Calculated properties

HSE06 gives Nb on Si's site in zinc-blende SiGe (F-43m) (an ordered alloy, charge -1, spin 1, about Td symmetry, nucleus: Nb with 4 Ge at 2.53 Å, part of the defect and with the most spin) (remark: transition-metal guests' couplings missed their lab check; the orbital term is left out, and may be large) an axial part (A∥ − A_iso)/2 of the niobium-93 hyperfine tensor of 0.00 MHz.